Calculated properties

According to PBEsol, a neutral Co vacancy in HfMoCo4 (F-43m) (24-atom cell, from the pure elements) has an E_f of 1.97 eV.